Calculated properties

crystal & system & functional & remark & activation barrier (from the adsorbed state) [eV] & transition-state energy (relative to the separated reactants) [eV] & reverse barrier (from the adsorbed products) [eV] \\
\hline
α-cristobalite SiO$_{2}$(101) with a single-silanol density of 4.9 nm⁻² & reaction O-GeCl3* + H2O → O-GeCl2(OH)* + HCl (co-reactant's ligand exchange; following O-H* + GeCl4 → O-GeCl3* + HCl; the grafted Ge is bonded to one O of the surface), 1.63 nm² cell & HSE06-D3(BJ)//r2SCAN+rVV10 with a CCSD(T) cluster correction & r2SCAN+rVV10 missed its lab check on barriers & 1.12 & 0.39 & 0.77 \\